First-principles data

Pd2NbTe3 in P2_1/m by r2SCAN+rVV10 → elastic constant (C44) 37.8 GPa, elastic constant (C55) 20.8 GPa, elastic constant (C66) 19.9 GPa, elastic constant (C15) 5.7 GPa, elastic constant (C25) 9.4 GPa, elastic constant (C35) 24.1 GPa
Zr4SiC2P in P-6m2 by r2SCAN → elastic constant (C11) 295 GPa, elastic constant (C12) 85.4 GPa, elastic constant (C13) 107 GPa, elastic constant (C33) 314 GPa, elastic constant (C44) 130 GPa
Ga3FeLa4O12 in P-1 by r2SCAN+U → elastic constant (C44) 83.0 GPa, elastic constant (C55) 83.1 GPa, elastic constant (C66) 84.6 GPa, elastic constant (C14) -3.2 GPa, elastic constant (C15) -10.3 GPa, elastic constant (C16) 26.9 GPa
LaZn11Ga in C2/m by r2SCAN → elastic constant (C44) 75.5 GPa, elastic constant (C55) 57.1 GPa, elastic constant (C66) 58.9 GPa, elastic constant (C15) 0.1 GPa, elastic constant (C25) 2.5 GPa, elastic constant (C35) -3.6 GPa
Ga5Rh4Mn in P4/mmm by r2SCAN → elastic constant (C11) 267 GPa, elastic constant (C12) 107 GPa, elastic constant (C13) 144 GPa, elastic constant (C33) 202 GPa, elastic constant (C44) 80.8 GPa, elastic constant (C66) 78.5 GPa
Al2NiSr in Cmcm by r2SCAN → elastic constant (C11) 144 GPa, elastic constant (C12) 28.2 GPa, elastic constant (C13) 41.5 GPa, elastic constant (C22) 81.0 GPa, elastic constant (C23) 32.9 GPa, elastic constant (C33) 124 GPa
Ga2Sr3P4 in C2/c by r2SCAN → elastic constant (C11) 97.7 GPa, elastic constant (C12) 25.5 GPa, elastic constant (C13) 36.0 GPa, elastic constant (C22) 125 GPa, elastic constant (C23) 29.3 GPa, elastic constant (C33) 85.1 GPa
IrTl2K2O6 in C2/m by r2SCAN → elastic constant (C44) 15.6 GPa, elastic constant (C55) 22.0 GPa, elastic constant (C66) 43.6 GPa, elastic constant (C15) -4.6 GPa, elastic constant (C25) 0.8 GPa, elastic constant (C35) -7.0 GPa
CuGeON in Pmc2_1 by r2SCAN → elastic constant (C11) 247 GPa, elastic constant (C12) 56.2 GPa, elastic constant (C13) 17.9 GPa, elastic constant (C22) 154 GPa, elastic constant (C23) 57.8 GPa, elastic constant (C33) 95.9 GPa
MnC6O6N2H6S2F6 in P-1 by r2SCAN+U+rVV10 → elastic constant (C24) 1.2 GPa, elastic constant (C25) 4.8 GPa, elastic constant (C26) 7.2 GPa, elastic constant (C34) -3.8 GPa, elastic constant (C35) 1.3 GPa, elastic constant (C36) -2.7 GPa
CuCo2Ge2 in Pmma by r2SCAN → elastic constant (C11) 317 GPa, elastic constant (C12) 108 GPa, elastic constant (C13) 102 GPa, elastic constant (C22) 301 GPa, elastic constant (C23) 110 GPa, elastic constant (C33) 315 GPa
SrMg6Zn4 in P-6m2 by r2SCAN → elastic constant (C11) 78.9 GPa, elastic constant (C12) 34.0 GPa, elastic constant (C13) 21.7 GPa, elastic constant (C33) 94.1 GPa, elastic constant (C44) 33.1 GPa
RbScGeSe3 in P21/m by r2SCAN+rVV10 → elastic constant (C44) 24.1 GPa, elastic constant (C55) 12.7 GPa, elastic constant (C66) 20.6 GPa, elastic constant (C15) -1.9 GPa, elastic constant (C25) -0.3 GPa, elastic constant (C35) 5.5 GPa
Mg2YLa8 in C2/m by r2SCAN → elastic constant (C46) 6.9 GPa
SnCdCu2Te3Se in Cm by r2SCAN+rVV10 → elastic constant (C46) -0.2 GPa
YPd9Zn2 in P4/mmm by r2SCAN → elastic constant (C11) 180 GPa, elastic constant (C12) 134 GPa, elastic constant (C13) 150 GPa, elastic constant (C33) 177 GPa, elastic constant (C44) 71.4 GPa, elastic constant (C66) 55.4 GPa
C25H24AgN8O3P in P1 by r2SCAN+rVV10 → elastic constant (C44) 3.9 GPa, elastic constant (C55) 4.9 GPa, elastic constant (C66) 8.0 GPa, elastic constant (C14) 0.1 GPa, elastic constant (C15) -0.8 GPa, elastic constant (C16) -0.6 GPa
ZnAu4Pd in C2/m by r2SCAN → elastic constant (C46) 10.9 GPa
Al2V6Ti in C2/m by r2SCAN → elastic constant (C11) 220 GPa, elastic constant (C12) 88.9 GPa, elastic constant (C13) 51.7 GPa, elastic constant (C22) 261 GPa, elastic constant (C23) 57.3 GPa, elastic constant (C33) 273 GPa
Y3Zn2Al7 in R-3m by r2SCAN → elastic constant (C11) 170 GPa, elastic constant (C12) 38.8 GPa, elastic constant (C13) 47.3 GPa, elastic constant (C33) 175 GPa, elastic constant (C44) 63.7 GPa, elastic constant (C14) -4.6 GPa
CrAsSe3 in Pnma by r2SCAN+rVV10 → elastic constant (C44) 19.0 GPa, elastic constant (C55) 19.6 GPa, elastic constant (C66) 39.9 GPa
Pd2Rh3B2 in C2/m by r2SCAN → elastic constant (C11) 328 GPa, elastic constant (C12) 183 GPa, elastic constant (C13) 166 GPa, elastic constant (C22) 355 GPa, elastic constant (C23) 168 GPa, elastic constant (C33) 262 GPa
Zn2CuPt in Pmmn by r2SCAN → elastic constant (C11) 249 GPa, elastic constant (C12) 114 GPa, elastic constant (C13) 112 GPa, elastic constant (C22) 219 GPa, elastic constant (C23) 143 GPa, elastic constant (C33) 226 GPa
NbBiBa2O6 in C2/m by r2SCAN → elastic constant (C11) 221 GPa, elastic constant (C12) 75.2 GPa, elastic constant (C13) 100 GPa, elastic constant (C22) 212 GPa, elastic constant (C23) 107 GPa, elastic constant (C33) 212 GPa